Computed values

1. Sn₄CuAuPd₂ in P3̄m1: MACE-MPA-0 (machine-learned potential) volume 21.1 Å³ per atom